NaOH (Pmn21) | r²SCAN | calculated E_g (direct) 3.77 eV